Relaxed structures from a DFT study of these cases:
- W on Ga's site with added H near the interface of amorphous HfO2 on amorphous InGaZnO4
- W on Ga's site near the interface of amorphous HfO2 on amorphous InGaZnO4

They can include metastable forms and reference structures, such as a clean host or a free molecule. Learned potentials proposed many of the starting structures, and made any amorphous part.

A periodic cell (Ga19HHf40In20O160WZn20, charge +1, net moment 1 μB), relaxed in HSE06:
261
Lattice="11 0 0 0 11 0 0 0 26.3517" pbc="T T T"
O 7.784 0.936 0.036
O 5.92 8.315 0.08
In 1.664 9.246 0.183
O 5.163 10.953 0.402
Ga 0.837 4.327 0.639
O 3.352 8.113 0.649
O 10.212 5.508 0.694
In 9.418 2.054 0.846
Zn 5.302 1.899 0.998
O 0.086 7.953 1.016
O 7.58 9.64 1.479
O 7.2 5.425 1.636
Zn 6.999 7.489 1.605
O 4.307 4.884 1.686
O 1.728 5.532 1.72
In 4.865 9.479 1.829
O 0.764 10.244 1.786
In 1.945 0.959 1.939
In 9.667 9.467 1.871
O 0.998 2.887 1.959
Zn 7.29 0.482 2.156
O 3.75 1.973 2.204
Ga 8.965 5.418 2.259
O 6.659 2.377 2.387
In 3.495 6.664 2.413
Ga 0.554 6.793 2.358
O 8.822 7.393 2.358
O 9.302 0.634 2.47
O 9.283 3.533 2.532
Zn 2.971 3.735 2.501
Zn 5.931 4.247 2.588
O 5.34 7.649 2.833
O 3.228 10.313 2.829
O 1.864 7.803 3.132
O 5.884 10.72 3.399
O 10.509 5.809 3.507
Ga 1.569 9.597 3.549
In 0.168 3.793 3.726
Zn 4.291 0.829 3.76
Zn 8.065 2.615 3.832
O 10.429 9.199 3.927
O 1.254 0.541 4.041
O 2.153 3.952 4.281
In 10.188 0.321 4.443
O 5.464 4.635 4.442
O 7.933 5.67 4.516
In 9.218 7.381 4.568
In 5.959 6.914 4.74
O 3.533 6.579 4.871
O 7.441 8.495 4.885
Ga 6.866 10.19 4.864
O 10.237 2.433 4.953
O 8.247 0.39 5.18
O 3.754 1.614 5.419
O 2.053 9.375 5.41
O 7.201 2.769 5.543
In 3.607 4.59 5.506
Ga 6.967 4.6 5.758
Ga 2.98 7.908 5.976
In 2.022 0.661 6.077
Zn 5.34 2.19 6.317
O 10.414 7.343 6.345
O 5.966 10.971 6.303
O 10.685 4.728 6.431
Zn 0.343 8.991 6.443
O 10.997 10.857 6.423
Ga 10.592 2.941 6.674
O 4.534 8.434 6.792
Ga 7.711 1.032 6.885
O 4.869 4.021 7.01
Zn 5.765 6.901 7.334
O 1.79 7.423 7.398
Ga 4.752 10.122 7.405
O 1.006 2.053 7.515
O 7.799 4.788 7.511
W 0.31 6.08 7.558
O 9.241 2.193 7.707
H 7.85 5.711 7.824
O 3.063 10.8 7.751
O 1.893 4.963 7.882
O 6.509 2.032 7.955
O 8.418 10.67 8.03
In 10.349 0.444 8.331
O 7.196 7.313 8.612
Zn 2.044 3.177 8.759
Ga 4.916 4.244 8.857
O 4.717 6.099 8.873
Zn 2.85 6.516 8.904
In 7.949 3.291 9.036
O 0.467 9.772 9.028
O 5.631 10.234 9.005
O 10.395 6.126 9.087
In 7.524 9.228 9.198
Ga 2.268 10.165 9.31
O 3.929 2.784 9.382
Zn 5.687 1.204 9.486
O 3.379 8.808 9.943
O 6.335 4.405 10.105
In 6.327 6.616 10.428
O 2.09 0.517 10.525
O 10.154 0.683 10.479
O 7.287 1.855 10.488
O 1.382 3.248 10.622
O 9.049 3.946 10.742
O 2.285 6.195 10.72
Ga 9.642 5.719 10.766
O 8.935 9.419 10.776
Ga 4.793 9.774 10.833
Ga 10.787 9.812 10.817
O 6.319 8.741 11.061
O 4.97 0.572 11.188
Zn 0.644 1.592 11.236
In 3.445 1.936 11.337
O 8.257 6.659 11.426
O 1.116 8.682 11.489
In 8.324 0.506 11.587
Ga 2.81 7.773 11.564
Ga 1.736 4.717 11.702
Zn 6.926 3.315 11.806
O 4.733 6.728 11.899
O 3.5 3.911 12.141
O 10.894 5.331 12.061
O 3.869 9.195 12.504
In 9.802 3.455 12.707
In 8.57 8.559 12.729
Ga 4.577 5.179 12.8
O 10.446 10.009 12.78
O 8.173 2.164 13.036
O 0.129 1.916 13.127
Zn 5.503 8.22 13.121
O 2.947 1.212 13.294
O 6.223 4.435 13.269
Ga 0.691 8.627 13.283
O 7.696 10.567 13.292
O 1.988 7.005 13.354
O 1.359 4.22 13.603
O 10.272 7.542 13.722
O 7.15 7.623 13.795
Zn 7.594 5.827 13.919
Zn 3.343 10.432 13.998
Zn 10.523 0.297 14.135
O 9.314 4.823 14.201
Hf 0.182 5.835 14.286
Hf 1.838 2.437 14.397
O 4.213 5.644 14.605
O 1.797 9.143 14.7
Hf 7.639 1.029 14.809
O 4.723 8.44 15.037
Hf 3.036 7.328 15.095
O 5.948 2.33 15.241
O 0.895 0.644 15.52
Hf 5.37 4.219 15.489
O 9.252 0.185 15.579
O 8.816 2.586 15.763
O 3.41 2.948 15.792
O 1.685 5.965 15.77
O 7.044 5.312 15.892
O 3.493 10.888 15.945
O 6.247 10.926 15.87
O 0.761 3.055 15.983
O 10.3 5.967 16.218
Hf 8.973 4.468 16.401
O 7.617 8.306 16.52
Hf 4.758 1.268 16.58
Hf 5.847 9.062 16.566
Hf 1.349 9.976 16.645
Hf 10.351 1.604 16.88
O 10.929 8.429 16.906
O 2.525 8.028 17.015
Hf 2.046 3.325 17.495
O 5.216 4.278 17.457
Hf 0.812 6.716 17.477
O 10.335 3.674 17.747
O 5.082 7.438 17.707
Hf 9.055 8.838 17.768
O 10.585 10.688 17.784
Hf 6.538 6.048 18.097
O 6.049 1.48 18.171
O 7.976 4.535 18.155
O 3.593 2.152 18.257
O 2.381 10.249 18.286
O 1.139 1.808 18.387
O 5.104 9.891 18.4
O 9.067 1.657 18.459
O 1.969 5.1 18.485
O 7.937 10.252 18.54
O 8.045 7.279 18.853
Hf 3.545 8.502 18.904
O 10.569 6.173 19.07
Hf 5.424 3.183 19.242
Hf 9.312 3.481 19.456
O 1.628 7.716 19.471
Hf 2.596 0.779 19.614
Hf 6.293 0.001 19.675
Hf 9.627 0.175 19.683
O 5.717 5.393 19.718
O 9.966 8.896 19.799
O 7.195 2.957 20.219
Hf 1.118 5.59 20.322
O 4.744 1.264 20.392
O 0.602 0.06 20.52
Hf 9.195 6.925 20.499
O 3.004 9.871 20.549
O 0.259 3.861 20.621
O 4.176 7.559 20.587
O 4.181 3.758 20.727
O 9.731 1.907 20.829
O 8.759 4.984 20.781
O 7.976 0.049 20.894
Hf 0.82 9.028 20.922
O 2.3 1.952 21.272
O 5.931 9.72 21.375
Hf 4.481 5.695 21.485
O 0.044 6.984 21.578
Hf 0.407 2.075 21.839
O 2.369 5.833 21.894
Hf 7.516 3.813 22.032
O 7.979 7.669 21.953
Hf 4.14 2.252 22.248
Hf 4.119 9.186 22.205
O 6.241 5.318 22.318
O 10.009 9.543 22.432
Hf 7.851 9.7 22.397
O 2.018 8.559 22.5
O 4.024 0.178 22.786
O 6.133 2.503 22.892
O 3.984 4.209 23.126
O 4.909 7.358 23.118
O 8.719 2.693 23.3
O 8.435 5.221 23.331
O 0.655 0.688 23.414
Hf 1.426 6.867 23.417
O 0.407 3.248 23.498
Hf 7.051 6.73 23.586
O 7.021 8.752 24.044
O 8.455 10.989 23.972
O 3.252 2.062 24.241
Hf 10.355 10.323 24.308
Hf 9.738 4.128 24.379
O 10.855 5.967 24.404
O 6.08 0.226 24.487
O 3.796 9.283 24.463
Hf 7.245 1.89 24.577
Hf 4.108 0.238 24.849
O 2.819 6.306 24.773
O 0.558 8.533 24.808
Hf 1.197 1.92 25.006
Hf 3.992 4.144 25.038
O 5.513 5.715 25.15
Hf 4.406 7.518 25.23
O 8.142 6.62 25.402
O 5.486 2.844 25.637
O 8.214 3.476 25.673
O 10.725 0.69 25.821
Hf 10.001 7.199 25.796
O 9.23 9.193 25.797
Hf 7.203 9.938 25.768
O 2.216 3.657 25.898
O 10.749 3.167 25.967
O 2.351 0.336 26.076
Zn 7.066 4.976 26.138
